{"formula": "a-Si3N4 slab terminated by NH2 (4.3 nm⁻²) and NH (4.3 nm⁻²)", "case": "inhibitor layer of methanethiol (bound by MeSH + NH2* → CH3S* + NH3), 0.9 molecules per nm² in a 1.16 nm² surface cell", "xc": "r2SCAN+rVV10", "remark": "one patch of a glass that a learned potential made; the slab has a lower form; this layer may not form", "mean S–Si bond distance between adsorbate and surface [Å]": 2.17, "mean Bader charge of the largest adsorbed fragment of a molecule [e]": -0.74, "shift in the slab cell's dipole moment on inhibitor coverage, relative to the uninhibited surface (positive end towards vacuum counted as positive) [e Å]": -0.14}